Computed values

| Crystal | Symmetry | Case | Method | Remark | Result |
|---|---|---|---|---|---|
| Fe<sub>2</sub>IrPd | P4/mmm | (001)-plane biaxial strain: +0.8% | revPBE | - | maximum atom-resolved spin moment 2.962 μB |
| AlB<sub>3</sub>N<sub>4</sub> | P-43m | uniaxial strain ε = +4.5% along [111] | GW (G₀W₀@PBEsol) | - | calculated band gap 4.9 eV |
| AlNbO4 | P-4m2 | - | DFT-LDA | - | calculated minimum direct band gap 2.153 eV |
| SbInSeTe<sub>2</sub> | - | ultrathin sheet | HSE06 hybrid DFT | doubtful | electron affinity 4.1 eV |
| Ta<sub>2</sub>Nb<sub>2</sub>CN<sub>3</sub> | I4/mmm | (001) plane strained biaxially by +3%, remaining dimensions unchanged | PET-OMAD-S (machine-learned potential) | - | strain energy per atom 41.29 meV/atom; mean biaxial stress (tension positive) 18.98 GPa |
| VNbCO | R3m | - | PET-OMAD-S (machine-learned potential) | - | bulk elastic modulus 224 GPa |
| InB<sub>7</sub>P<sub>8</sub> | Pmm2 | external pressure of 3 GPa | r2SCAN+D3(BJ) | - | atomic volume 16 Å³/atom |
| Li4Ga4SSe7 | P3m1 | - | vdW-DF-cx | - | density of electronic states g(E) within roughly 0.4 eV on either side of the Fermi level 0.188 states/eV per atom |
| Mo2AlAgO8 | P2, No. 3 | - | HSE06@PBE | - | calculated band gap 2.7 eV |
| ordered Mg<sub>0.4</sub>Cd<sub>0.2</sub>Hg<sub>0.4</sub>Te | I-4m2 | - | B3LYP | - | calculated minimum direct band gap 1.640 eV |
| Ge3HfO8 | Immm | -0.75% uniaxial strain along [010] | LDA (VWN) | - | calculated minimum direct band gap 1.609 eV |
| WSO<sub>6</sub> | P4/mmm | - | DFT (PBE) | - | E<sub>f</sub> -0.9 eV/atom |
| ordered Cd<sub>0.5</sub>Zn<sub>0.5</sub>O | Cmmm | - | DFT (PBE) | - | atomic volume 15 Å³/atom |
| Mg2Zn3CdO6 | Cm | +3% uniaxial strain along [010], other dimensions held | DFT (PBEsol) | - | strain energy per atom 5.930 meV/atom; uniaxial normal stress (compression negative) 5.241 GPa |
| PtZn<sub>3</sub>Se<sub>3</sub>Te | P4/mmm | - | MS2 | doubtful | density of electronic states g(E) within roughly 0.2 eV on either side of the Fermi level 0.238 states/eV per atom |
| HfVB2 | Pmn21 | +1.5% shear strain between [001] and [010] | DFT (PBEsol) | - | density of electronic states g(E) within roughly 0.2 eV on either side of the Fermi level 0.413 states/eV per atom; strain energy per atom 1.426 meV/atom; shearing stress 2.832 GPa |